Pb6Zn2S3Se5 in Pm, monoclinic, neutral Pb on the S site (next to 3 Pb), 32-atom simulation cell; r2SCAN meta-GGA; net spin moment of the cell: 2.001 μB; largest spin moment on one atom: 0.361 μB
HfSiN2O in P21, monoclinic, Ga-on-Si substitution, on 1 of 6 sublattice sites; r²SCAN+D3(BJ); net spin moment of the cell: 1 μB; largest spin moment on one atom: 0.428 μB
K6BiSbS8 in Cm, monoclinic, Sr-on-K substitution (site 1 of 4), 16.7% Sr-doped; PBE+D3; net spin moment of the cell: 0.995 μB; largest spin moment on one atom: 0.131 μB
cubic strontium chromite, neutral O vacancy defect, 40-atom simulation cell; DFT (PBE); net spin moment of the cell: 0.000 μB; largest spin moment on one atom: 1.597 μB
CdPSe3 in R-3, rhombohedral, S-on-P substitution, 12.5% S-doped; rev-vdW-DF2 (remark: doubtful: the moment doesn't fit the electron count, so bands are partly filled on this k-mesh); net spin moment of the cell: 0.749 μB; largest spin moment on one atom: 0.114 μB
K2TaNbO6 in P4/mmm, tetragonal, neutral O self-interstitial, 30-atom simulation cell; r2SCAN meta-GGA; net spin moment of the cell: 2 μB; largest spin moment on one atom: 1.345 μB
GaAl5AsP5 in Pmm2, neutral Al-on-P antisite (next to 2 Al and 2 Ga), 24-atom cell; DFT (PBE) (remark: doubtful: the moment doesn't fit the electron count, so bands are partly filled on this k-mesh); net spin moment of the cell: 0.560 μB; largest spin moment on one atom: 0.045 μB
ZrTi3O8 in C222, N substituting for O (site 2 of 3), 1 in 24; DFT (PBE) (remark: doubtful); net spin moment of the cell: 0.999 μB; largest spin moment on one atom: 0.488 μB
hafnium zirconate in P-4m2, tetragonal, neutral Hf vacancy defect, 24-atom simulation cell; DFT (PBE); net spin moment of the cell: 4 μB; largest spin moment on one atom: 0.708 μB
MgZn3O4 in Cm, monoclinic, Mn-on-Zn substitution (site 1 of 3), -2.4% biaxial strain in the (11-20) plane, 1/12 doping; r2SCAN meta-GGA; net spin moment of the cell: 5 μB; largest spin moment on one atom: 3.931 μB
MgZnO2 in P3m1, trigonal, N-on-O substitution (site 1 of 8), 12.5% N-doped; optB88-vdW+U (remark: doubtful: the moment doesn't fit the electron count, so bands are partly filled on this k-mesh); net spin moment of the cell: 0.740 μB; largest spin moment on one atom: 0.416 μB
MgCdTe2 in R3m, rhombohedral, vanadium-on-Cd substitution, +0.75% (0001) biaxial strain ({111} of the parent cubic lattice), 14.3% V-doped; TASK; net spin moment of the cell: 3 μB; largest spin moment on one atom: 2.612 μB